First-principles data

pristine C54 TiSi₂(001), surface Ti atom (bonded to 7 Si, and to F of the adsorbate; level with the adsorbate-free surface's top heavy atom; one of 2 alike) beside reacted octafluorocyclobutane (split into F (on Ti), C4F5 (on Ti) and 2 × F (on Si and Ti)), coverage 0.64 per nm² / PBEsol ΔSCF on r2SCAN+rVV10 geometries (remark: its lab check passed, but had no case like this; the thin slab distorts; the surface is metastable, as it has a lower form; its calibration, in a metal, may not carry over; other products may be lower) / core-level Ti 2p3/2 binding energy (from the Fermi level, calibrated to one measured line): 454.01 eV
bare TiN (100) substrate, surface Ti atom (bonded to H and 5 N; 0.1 Å below the adsorbate-free surface's top heavy atom; one of 2 alike) beside intact adsorbed trisilylamine, coverage 0.86 per nm² / PBEsol ΔSCF on r2SCAN+rVV10 geometries (remark: its lab check passed, but had no case like this; its calibration, in a metal, may not carry over; at best metastable, as a reacted form is lower) / core-level Ti 2p3/2 binding energy (from the Fermi level, calibrated to one measured line): 454.80 eV